Simulation summary

C4Ga4Mo7Ta (C2/m, no. 12) (short dopant–dopant distance) was studied in HSE06, where its density of states within about 0.4 eV of the Fermi level equals 0.446 states/eV per atom. Within BLYP, AgGaLaSc (F-43m, no. 216) is found to have a density of states within about 0.4 eV of the Fermi level of 0.990 states/eV per atom. An indium substitutional on vanadium in vanadium(II) sulfide (VS) (P-6m2, no. 187) (substituted fraction x = 1/18) was studied in optB86b-vdW, where its density of states within about 0.4 eV of the Fermi level equals 0.783 states/eV per atom. TaMoCo5Pt (Amm2) was studied in r2SCAN, where its density of states within about 0.4 eV of the Fermi level equals 0.653 states/eV per atom, its spin polarisation near the Fermi level equals -7.31 % and its largest spin moment on one atom equals 1.065 μB. Within r2SCAN+SOC, neutral silver on the magnesium site (12-fold site) in Ag4BaMg6 (P-6m2, no. 187) (33-atom supercell) is found to have a density of states within about 0.4 eV of the Fermi level of 0.501 states/eV per atom. Al substituting for Ga in CaMgGa2 (P4/mmm) (1 in 16) was studied in PBEsol, where its density of states within about 0.4 eV of the Fermi level equals 0.336 states/eV per atom. O9ReW2 (Cmmm, no. 65) was studied in optB88-vdW, where its density of states within about 0.4 eV of the Fermi level equals 0.155 states/eV per atom. An aluminum substitutional on germanium (site 2 of 2) in GePd2 (P31m, no. 157) (substituted fraction x = 1/9) was studied in r2SCAN, where its density of states within about 0.4 eV of the Fermi level equals 0.255 states/eV per atom. Ti4Rh5Cu (P4/mmm) was studied in optB88-vdW, where its density of states within about 0.4 eV of the Fermi level equals 0.903 states/eV per atom. BaBiO6SnSr (F-43m, no. 216) was studied in LDA, where its density of states within about 0.4 eV of the Fermi level equals 0.107 states/eV per atom. A tin substitutional on scandium in rock-salt scandium monosulphide (substituted fraction x = 1/16) was studied in r2SCAN, where its density of states within about 0.4 eV of the Fermi level equals 0.493 states/eV per atom. CuMoZr2 (Fm-3m, no. 225) was studied in HSE06, where its density of states within about 0.4 eV of the Fermi level equals 0.575 states/eV per atom.